crystal & space group & case & theory & remark & result & experimental value \\
\hline
MgBi$_2$Te$_4$ (magnesium bismuth telluride) & No. 166 & - & r²SCAN+rVV10 & - & mean atomic volume 33 Å^3/atom & - \\
MgRuIrGe (magnesium ruthenium iridium germanide) & No. 216 & tin substituting for magnesium, 1/8 substitution & MACE-MPA-0 (machine-learned potential) & - & substitution energy 0.8 eV & - \\
ZnSe (zinc selenide) & No. 136 & - & MVS & - & onset energy of strong light absorption (abs. coeff. 10/μm) 4.175 eV; R at 589 nm 17.11 %; index of refraction at 589 nm 2.411; extinction coefficient k at 589 nm 0.000; index of refraction at 193 nm 2.296; extinction coefficient k at 193 nm 1.765 & ZnSe (F-43m): refractive index 2.4 (infrared) \\
CsRb2Ag3Sb2 & R-3m & - & DFT (PBEsol) & - & formation energy from the elements -0.3 eV/atom & - \\
TaW$_3$S$_7$Se & No. 6 & phosphorus substituting for sulfur (site 5 of 7), 1/28 substitution & r²SCAN+D3(BJ) & - & DOS within ~0.4 eV of E$_F$ 0.243 states/eV per atom & - \\
ScAg$_2$CoF$_7$ (scandium silver cobalt fluoride) & No. 74 & - & hybrid DFT (HSE06) & not the ground state; doubtful: the result may owe much to the strain of another method's geometry & calculated largest energy gap near the Fermi level 2.794 eV; calculated occupied-unoccupied gap 2.794 eV & - \\
(100) intermetallic Y$_2$HfGa$_2$ surface & No. 127 & d$_{slab}$ = 10.9 Å & DFT (r2SCAN) & - & surface energy per unit area 1.7 J m⁻² & - \\
BaAl$_2$Si$_2$ (barium aluminum silicide) & No. 139 & (101)-oriented surface, d$_{slab}$ = 16.0 Å & DFT (LDA) & - & DOS within ~0.2 eV of E$_F$ 0.285 states/eV per atom & - \\
(100) Zn$_2$SiO$_4$ surface & No. 121 & d$_{slab}$ = 11.8 Å & MACE-MPA-0 (machine-learned potential) & - & surface energy per unit area 0.8 J m⁻² & - \\
K$_5$AuO$_2$Te & No. 123 & - & DFT (r2SCAN) & - & calculated bandgap 1.6 eV & - \\
Y4CuIn & P21/m & (100) surface, 10.4 Å film & hybrid DFT (HSE06) & - & calculated bandgap 0.0 eV & - \\
Rh$_{14}$SiGe & No. 42 & - & MACE-MPA-0 (machine-learned potential) & - & bulk modulus K 268 GPa & - \\